Within harmonic transition-state theory on r2SCAN+rVV10//rev-vdW-DF2, the conversion of adsorbed Ta(CH3)3Cl2 and adsorbed AlH(CH3)2 into adsorbed Ta(CH3)3Cl and adsorbed AlH(CH3)2Cl on Al-terminated Al3Ta(110) (remark: the same calculation in rev-vdW-DF2 missed its lab check on barriers; DFT didn't follow the whole path) is found to have a log10 of the reverse reaction rate per site in s⁻¹ at unit coverages and 300 °C of -6.6.

Ru adatom on freestanding h-BN (monolayer) with a four-atom pore, made by removing one N and its three neighbours, with each of the 6 rim atoms capped by a single H was studied in RPBE on r2SCAN+rVV10 geometries (remark: the same calculation in r2SCAN+rVV10 missed its lab check), where its transition-state energy for penetration relative to the free atom equals 0.35 eV and its transition-state energy of through-layer migration, adatom on the pristine layer as reference equals 0.69 eV.

Within r2SCAN+rVV10//rev-vdW-DF2, Si(CH3)2(OH)(a) → Si(CH3)2(a) + OH(a) on the tungsten (110) surface (remark: not checked against measurements) is found to have a reaction energy with each species adsorbed separately of -0.20 eV.

an O vacancy near the interface of HfO2/SiO2 on the Si(001) substrate (0.1 Å into the amorphous SiO2 from interface 3, the second interface of SiO2 with HfO2, total charge +1, reaction: H in the O vacancy → the vacancy + H on a nearby anion) was studied in HSE06 + transition-state theory with a kT/h prefactor (remark: one path at one site in one model; not checked against measurements), where its log10(k_forward [s⁻¹]), ZPE included, at 125 °C equals -12.8 and its log10(k_forward [s⁻¹]), ZPE included, at 400 °C equals -2.1.

the gas-phase dissociative ionization e⁻ + Mo(MeCp)2 → Mo(MeCp) + MeCp⁺ + 2 e⁻ was studied in PBE0-D3(BJ)//ωB97X-D3(BJ) (remark: not checked against measurements; a ground state's spin is unsure), where its minimum energy thermochemically required for the reaction at 0 K equals 13.26 eV.

The point defect Fe_{Sn} in cassiterite (SnO2) (isotropic average, defect density 1e20 cm-3, +1 charge state, 3 unpaired spins, electron-phonon scattering not included) was studied in r2SCAN + T-matrix and Boltzmann transport (remark: this method missed its lab check on dopants that give free carriers; the defect's scattering is probably a little low; leaves out scattering by the defect's spin or reorientation; the change in the bonds probably reaches beyond the atoms calculated), where its κL reduction at 300 K equals 20 % and its Δ(1/κ) at 300 K equals 5.2 m K/kW.

the aqueous reaction Si(CH3)(OSiH3)3 + NH3 → Si(CH3)(NH2)(OSiH3)2 + SiH3(OH) (undissociated molecules at 1 mol/L in pure water, no explicit solvent) was studied in r2SCAN-D4/SMD//B3LYP-D4 (remark: checked against only a few measurements), where its ΔG_rxn at 25 °C equals 56.4 kJ/mol.

The reaction O-H* + AlBr3 → O-AlBr2* + HBr (first ligand exchange) on (0001)-oriented α-Al2O3 with a hydroxylated surface, 15.3 bridge-bonded OH per nm² (1.37 nm² simulation cell) was studied in HSE06-D3(BJ)//r2SCAN+rVV10 (remark: not checked against measurements), where its precursor-state adsorption energy before reaction (negative = bound) equals -3.27 eV, its E_rxn (separated products vs. separated reactants) equals -1.79 eV, its E_rxn at the most stable site found (separated products vs. separated reactants) equals -1.85 eV, its energy of the adsorbed products relative to the separated reactants, before desorption equals -2.41 eV and its energy needed to release the adsorbed product into the gas phase equals 0.63 eV.

Tetrakis(dimethylamido)hafnium adsorbed on a full inhibitor layer of 2,2,6,6-tetramethyl-3,5-heptanedione (enol) (bound by Hthd + NH2* → C11H19O2* + NH3; 1.7 per nm²) on amorphous Si3N4 with 4.3 NH2 and 4.3 NH per nm² (1.16 nm² cell) was studied in r2SCAN+rVV10 (remark: one patch of a glass that a learned potential made; the slab has a lower form), where its nearest molecule-to-inhibitor H-H distance equals 2.27 Å, its height of the precursor Hf atom above the topmost heavy atom of the undisturbed layer equals 2.6 Å and its q_Bader of the adsorbed molecule equals 0.01 e.

Within optB88-vdW//rev-vdW-DF2, CHNH adsorbed on Ir(111) (remark: the same calculation in rev-vdW-DF2 missed its lab check) is found to have a formation energy E_f with respect to gaseous CH4, NH3 and H2 of 0.82 eV.

Within vdW-DF2, BuPO3H2 adsorbed on bare Co(0001) (undissociated, 0.68 molecules/nm²) is found to have a shortest O(adsorbate)-Co(surface) bond length of 2.29 Å.

Within r2SCAN+rVV10, antipolar orthorhombic (Pbca) ZrO2 with Y on 12.5% of the cation sites and F on 6.25% of the anion sites (stress-free, one quasi-random Zr28Y4O60F4 cell) is found to have a volume/cation of 34.50 Å3.

Within HSE06 ΔSCF on r2SCAN+rVV10 geometries, a C atom (in C4H11O2Si; bonded to 2 H, C and Si) of the adsorbed product of the step O-Si(nPr)(OMe)2* + H2O → O-Si(nPr)(OH)(OMe)* + MeOH (earlier: Si(nPr)(OMe)3 binds at O-H and loses OMe as MeOH) on SiO2 (amorphous, 4.1 surface OH per nm²) (adsorption density 0.69 nm⁻²) (remark: its lab check passed, but had no case like this; one small patch, and a learned potential made the glass; the surface is metastable, as it has a lower form; the product may have lower forms) is found to have a C 1s core ionization energy (relative to the vacuum level of the surface with no adsorbate, calibrated using one experimental peak) of 289.69 eV.

the elementary step SiCl* → Cl* + Si* on the Si-terminated Mo3Si(110) slab was studied in harmonic transition-state theory on rev-vdW-DF2 (remark: this method missed its lab check on barriers), where its 200 °C forward rate constant, log10(k/s⁻¹) equals 10.0, its 300 °C forward rate constant, log10(k/s⁻¹) equals 10.4, its 400 °C forward rate constant, log10(k/s⁻¹) equals 10.7 and its log10 of the reverse reaction rate per site in s⁻¹ at unit coverages and 300 °C equals 9.2.

wurtzite Al0.75Sc0.25N with Mg on 6.25% of the cation sites and compensating vacancies on 2.08% of the N sites (stress-free, one quasi-random Al33Sc12Mg3N47 cell) was studied in r2SCAN+rVV10, where its mean BEC of Al perpendicular to c equals 2.58 e, its mean c-axis Born effective charge of Al equals 2.68 e, its mean BEC of Sc perpendicular to c equals 3.00 e, its mean c-axis Born effective charge of Sc equals 3.36 e, its mean BEC of Mg perpendicular to c equals 1.85 e and its mean c-axis Born effective charge of Mg equals 1.82 e.

Within r2SCAN+rVV10//rev-vdW-DF2, an adlayer of NH2 on Al/Ir-terminated IrAl(110) (1.02 nm² cell) (remark: not checked against measurements; the surface itself rearranges) is found to have an adsorbate formation energy averaged over the layer, 11.7 nm⁻², with chemical potentials set by NH3(g) and H2(g) of -0.18 eV, an adsorbate formation energy averaged over the layer, 13.7 nm⁻², with chemical potentials set by NH3(g) and H2(g) of -0.01 eV and an adsorbate formation energy averaged over the layer, 15.6 nm⁻², with chemical potentials set by NH3(g) and H2(g) of 0.11 eV.

Within r2SCAN meta-GGA, heavily Ge-doped 4H-SiC (P6_3mc) with 2.78% substitution on the C sublattice (1.3×10²¹ cm⁻³) (ordered array of neutral impurities on quasi-cubic (k) sites, 4 nearest-neighbor Si, pure host's r2SCAN lattice, local symmetry 3m, spin-orbit coupling neglected) (remark: not checked against measurements; another form is close in energy, and other methods may prefer it; the valence band edge is ill-defined) is found to have a theoretical mean energy of the second-lowest impurity band in the gap (above the valence band edge) of 0.45 eV, a theoretical bottom of the second-lowest impurity band in the gap (above the valence band edge) of 0.12 eV, a theoretical top of the second-lowest impurity band in the gap (above the valence band edge) of 0.68 eV, a filling of the second-lowest impurity band in the gap of 100 %, a share on Ge of the second-lowest impurity band in the gap of 26 % and a share on Ge's neighbors of the second-lowest impurity band in the gap of 18 %.

Within collision theory for hard spheres 5 Å across, the gas-phase reaction Si(CH3)2(N(CH3)2)2 + Si(O)(OSiH3)3 → Si(CH3)2(N(CH3)2)(N(CH2)(CH3)) + Si(OH)(OSiH3)3 (second reactant: a molecular model of a non-bridging oxygen, which is an Si-O radical; surface modeled: silica) (remark: not checked against measurements; no saddle was found, and the real rate may be far lower) is found to have an upper bound on log10(k∞/cm³ molecule⁻¹ s⁻¹) at 100 °C of -9.6, an upper bound on log10(k∞/cm³ molecule⁻¹ s⁻¹) at 200 °C of -9.6, an upper bound on log10(k∞/cm³ molecule⁻¹ s⁻¹) at 300 °C of -9.5 and an upper bound on log10(k∞/cm³ molecule⁻¹ s⁻¹) at 400 °C of -9.5.

one Sr atom on free-standing pristine monolayer 1H-MoSe2 was studied in r2SCAN+rVV10 (remark: this method missed its lab check), where its E_sheet + E_free atom − E_sheet+atom at the most stable site equals 1.46 eV, its transition-state energy for penetration relative to the free atom equals 3.86 eV, its lowest-energy-site energy with respect to bulk strontium equals 0.52 eV and its ETS for penetration vs. bulk Sr equals 5.84 eV.

The Si_{Ga}-O_{i} associate in InGaZnO4 [P2/m] (Ga and Zn ordered in rows, charge -1, on the O site with 2 Ga at 1.89 to 1.90 Å and 2 Zn at 1.99 to 2.34 Å, atom: O with 1 Si at 1.66 Å and 2 Zn at 1.93 to 2.09 Å, part of the defect) was studied in PBEsol ΔSCF on r2SCAN geometries (remark: such values missed their lab check), where its O 1s XPS chemical shift vs. the mean of all oxygen sites in the defect-free crystal equals -0.81 eV.

anatase-phase TiO2 in which 1 Be and 2 Ta replace Ti atoms in a cell of 8 formula units (most stable arrangement identified, P1 cell fully relaxed at 0 GPa, ideal anatase axis convention with a ≤ b) was studied in DFT (PBEsol) (remark: the same calculation in PBEsol on the r2SCAN+rVV10 structure missed its lab check), where its high-frequency dielectric constant along a equals 5.92, its optical dielectric constant along the b axis equals 6.05 and its ε∞ along c equals 5.49.

Within HSE06 hybrid DFT, wurtzite-type GaN with iron substituted on 8.33% of the cation sites (cell and ions relaxed to zero stress, one Ga44Fe4N48 SQS cell, single ferroelectric domain) (remark: the same calculation in r2SCAN+rVV10 missed its lab check) is found to have a 33 component of the piezoelectric strain tensor d of 2.7 pm/V, a 31 component of the piezoelectric strain tensor d of -1.4 pm/V, a 15 component of the piezoelectric strain tensor d of -2.8 pm/V and a d33,f of a substrate-clamped film along the c axis of 1.98 pm/V.

Within ωB97M-V/C-PCM//B3LYP-D4, aqueous Si–Si hydrolysis of the silicon model cluster Si(OH)3–SiH3 (no further explicit waters, etchant at 1 mol/L, direct path with no adduct) (remark: this method missed its lab check) is found to have a reactant-complex free energy at 25 °C, referenced to the free reactants of 6.3 kJ/mol, a Gibbs energy of the transition state relative to the separated reactants (Si-O forms, Si-Si breaks and H transfer, 25 °C) of 150.4 kJ/mol and a G_rel of the product complex (25 °C, reference: infinitely separated reactants) of -104.5 kJ/mol.

the reaction Rh(Cp)* + H* → Rh* + CpH* on Rh(211) was studied in RPBE//rev-vdW-DF2 (remark: only an estimate, as no saddle converged), where its Ea relative to separately adsorbed reactants equals 0.84 eV.